Computed values

Si(110) surface covered with adsorbed chlorine, reaction SiH2(g) + Cl* → SiH2Cl* (insertion in a surface bond) at a surface Si atom, cell cross-section 1.25 nm² parallel to the surface | transition-state theory on HSE06-D3(BJ)//r2SCAN+rVV10 with a ωB97M-V cluster correction (remark: not checked against measurements; a structure isn't fully relaxed; includes the strain of a crowded layer) | decadic logarithm of the rate per available site in 1/s, from the gas phase over the barrier, at 1 Torr and 400 °C: 0.6 | decadic logarithm of the rate per available site in 1/s, from the gas phase over the barrier, at 1 Torr and 600 °C: 0.9 | decadic logarithm of the rate per available site in 1/s, from the gas phase over the barrier, at 1 Torr and 800 °C: 1.2 | decadic logarithm of the rate per available site in 1/s, from the gas phase over the barrier, at 1 Torr and 1000 °C: 1.4
α-cristobalite SiO₂(101) with a surface F concentration of 4.9 × 10¹⁴ atoms/cm², etch step (*O)2SiF2 + CF2(g) → (*O)SiF2-CF2-*O (CF2 inserting into the Si-O back bond; once the site has reacted with 1 HF), computational cell spanning 1.63 nm² in the surface plane | transition-state theory on r2SCAN+rVV10 (remark: this method missed its lab check on barriers) | log base 10 of the number of barrier crossings per second per open site from the gas at 25 °C and 1 Torr: -4.9 | log base 10 of the number of barrier crossings per second per open site from the gas at 250 °C and 1 Torr: -2.5 | log base 10 of the number of barrier crossings per second per open site from the gas at 600 °C and 1 Torr: -1.1 | common logarithm of the rate coefficient in s⁻¹ for crossing the barrier from the adsorbed state at 25 °C: 1.9 | common logarithm of the rate coefficient in s⁻¹ for crossing the barrier from the adsorbed state at 250 °C: 5.5